Simulation summary

r2SCAN+rVV10 predicts that the band of the Si-O stretch of OH bonded to Si (the lower in wavenumber of 2 such; one mode per cell) at the reacting site before the step O-H* + O-SiCl3* → (O)2SiCl2* + HCl (earlier: SiCl4 binds at O-H and loses Cl as HCl) on amorphous SiO2 with 4.1 OH per nm² (1.5 nm² cell) (remark: not checked against measurements; one small patch, and a learned potential made the glass) has a surface-normal component of the infrared intensity per cell of 5.4 km/mol.